We ran r²SCAN on the (10-10) surface of Zr6O (space group P-31m) (ending in 2 Zr over Zr2O) and found that its tensile surface stress averaged over directions is 2.4 N/m. We ran r²SCAN on a (103) slab of AgZr2 (space group I4/mmm, tetragonal) (top layer AgZr2, then AgZr2) and found that its tensile surface stress averaged over directions is 1.7 N/m. We ran r2SCAN+U on a (110) slab of CrO (space group Cccm, orthorhombic) (top layer half a layer of Cr, then CrO2) and found that its tensile surface stress averaged over directions is 0.6 N/m. We ran r²SCAN on a (0001) slab of IrAlBiO6 (space group P-31c, trigonal) (top layer half a layer of Bi, then 3 O) and found that its tensile surface stress averaged over directions is -0.3 N/m. We ran r²SCAN on the (130) surface of Sc7AsS5 (space group Cmcm) (ending in ScAs (out of Sc3As) over 2 Sc (out of Sc3As) and 2 S) and found that its tensile surface stress averaged over directions is 1.5 N/m. We ran r²SCAN on a (001) slab of CuAg2SbS4 (space group I-42m, tetragonal) (top layer half a layer of Ag, then 2 S) and found that its tensile surface stress averaged over directions is -0.4 N/m. We ran r²SCAN on a (100) slab of SnNiTh (space group F-43m, cubic) (top layer half a layer of Ni, then ThSn) and found that its tensile surface stress averaged over directions is 0.2 N/m. When the (111) surface of HfSi (space group Cmcm) (ending in Si over Hf) is calculated with r²SCAN, the tensile surface stress averaged over directions is 2.0 N/m.